Computed values

compound  case  method  remark  energy of mixing from Ga2TeSe and Al2TeSe as such sheets [meV/atom]
AlGa7Te4Se4  two-dimensional (2D) nanosheet  PBEsol  doubtful: the cell and its end members may not have kept one structure  -11.02